Simulation summary

Calculations on an O atom (bonded to 1 Ga and 2 Zn; 3.45 Å from the defect) at an O vacancy holding one H (charge +1; as H on metal; the missing O was bonded to 1 Ga and 2 Zn; nearest metals Ga at 1.7 Å, Zn at 2.0 Å, Ga at 3.0 Å, Zn at 3.1 Å and Ga at 3.7 Å) in low-density a-InGaZnO₄ model with ρ = 5.53 g·cm⁻³ with LAK on r²SCAN geometries (remark: such values missed their lab check; a learned potential made the glass) yield an oxygen-17 quadrupolar coupling C_Q of -5.10 MHz.